Computed values

1. monoclinic Sr4BeCdP2As2 (Pm): optB88-vdW (remark: doubtful: it includes the strain energy of another functional's geometry) formation energy per atom -0.93 eV per atom
2. orthorhombic SnMoTe4 (Pmmn): rVV10 formation energy per atom 0.01 eV per atom
3. rhombohedral HgZn3S4 (R3m): r2SCAN meta-GGA formation energy per atom -0.78 eV per atom
4. trigonal ZrSn2SSe5 (P3m1): rVV10 formation energy per atom -0.67 eV per atom
5. Cs2K3NaH4Br2 (Amm2): HSE06 hybrid DFT (remark: doubtful: it includes the strain energy of another functional's geometry) formation energy per atom -0.75 eV per atom
6. orthorhombic Mo2RhCu (Pmmm): DFT (PBEsol) formation energy per atom 0.01 eV per atom
7. tetragonal SrAlSn3 (I4mm): HSE06 hybrid DFT (remark: doubtful: it includes the strain energy of another functional's geometry) formation energy per atom -0.23 eV per atom
8. rhombohedral In3AlAs3N (R3m): DFT-LDA formation energy per atom -0.21 eV per atom
9. monoclinic BaAgI3 (C2/m): DFT (PBEsol) formation energy per atom -1.33 eV per atom
10. hexagonal RbVI3 (P63/mmc): MACE-MPA-0 (machine-learned potential) (remark: not the ground state) formation energy per atom -1.01 eV per atom
11. monoclinic BaScCuTe3 (P21/m): PET-OMat-S (machine-learned potential) formation energy per atom -1.15 eV per atom
12. triclinic Cs2V2TeSSe4 (P1): HSE06 hybrid DFT formation energy per atom -0.93 eV per atom